* GaSe (gallium selenide), 2D form, two monolayers stacked with a 180° twist, selenium over hollow sites: HSE calculated bandgap 2.3 eV
* GaS (gallium sulfide), 2D form: HSEsol calculated bandgap 3.3 eV
* FePtNi2 [Pmm2]: EAM (force field) average volume per atom 12 Å3/atom
* WS2, sheet, two layers, turned 180°, S over W: r²SCAN electron affinity (EA) 4.0 eV
* Sc₂ZrAs₂S₂ [Pmmm, #47]: WC DOS within ~0.4 eV of E_F 0.358 states/eV per atom
* Ag₄CoCuSn₂ intermetallic [Pm, #6], 2/2 SL: GGA-PBEsol formation energy per atom 0.1 eV atom⁻¹
* NbMoS₄ (niobium molybdenum sulfide) [P-6m2, #187]: LDA calculated bandgap 0.0 eV
* SnHfO₄ (tin hafnium oxide) [Cmmm, #65]: GGA-PBE a 6.847 Å, unit-cell parameter b 6.897 Å, cell length c 3.223 Å, mass per unit volume 7.882 g/cm^3, average nearest-neighbor distance 2.093 Å, mean bond length at the Sn site for 6-fold coordination 2.100 Å
* BiSbSe₂Te, 2D form, parallel bilayer, Se-on-Se stacking: PET-OMat-S+D3(BJ) (machine-learned potential) interlayer binding energy E_b of the two sheets 0.182 J/m2
* BaSrTi2O6 [R-3m], 2 + 2 superlattice: rigid-ion Morse (force field) average volume per atom 12 Å3/atom
* CuPt-ordered InAs₀.₅Sb₀.₅ [R3m, #160]: r²SCAN DOS within ~0.4 eV of E_F 0.054 states/eV per atom
* LiMg [P-6m2], 3 + 3 superlattice: GGA-PBEsol DOS within ~0.4 eV of E_F 0.424 states/eV per atom